DFT (LDA) predicts that a 2D slab of trigonal FeNiTe (P3̄m1) (layer count 1) has a work function Φ of 4.15 eV.